- Ga2AsSb in Pmm2, no. 25: r²SCAN energy of formation -0.32 eV per atom
- InAsO4 in I41/amd: MS2 mean electron mass 0.23 electron masses